silicon-I, defect pair of the H interstitial and substitutional C, charge +1, C3v symmetry, local vibrational mode: the 3rd highest of 4, 2-fold degenerate by r2SCAN meta-GGA => harmonic wavenumber ν̃ 612 cm-1, ω<sub>harm</sub> (64-site cell) 611 cm-1, harmonic frequency with the defect's H replaced by D 565 cm-1, harmonic vibrational wavenumber after ¹²C → ¹³C isotopic substitution of the defect's C 596 cm-1